First-principles data

| Compound | Space group | Method | Result |
|---|---|---|---|
| Ag₂HgSnTeS₃ | Cm, No. 8 | HSE06 with spin–orbit coupling | Seebeck coefficient α (undoped, direction of maximum σ, T = 600 K) -99 μV/K; Seebeck coefficient α (undoped, direction of maximum σ, T = 900 K) -47 μV/K; intrinsic thermopower along the second most conductive direction at 600 K -473 μV/K; intrinsic thermopower along the second most conductive direction at 900 K -334 μV/K; Seebeck coeff. (intrinsic, 3rd most conductive direction, 600 K) -569 μV/K; Seebeck coeff. (intrinsic, 3rd most conductive direction, 900 K) -390 μV/K |
| beta-zinc diphosphide | P2₁/c, No. 14 | HSE06 with spin–orbit coupling | Seebeck coefficient α (undoped, direction of maximum σ, T = 900 K) -49 μV/K; intrinsic thermopower along the second most conductive direction at 900 K 385 μV/K; Seebeck coeff. (intrinsic, 3rd most conductive direction, 900 K) -174 μV/K |
| chalcopyrite InAlAs2 | I-42d | r2SCAN with spin–orbit coupling | S_undoped(900 K) -482 μV/K |
| Sr₄SbAsO | I4mm, No. 107 | HSE06 with spin–orbit coupling | S_undoped(900 K) -304 μV/K |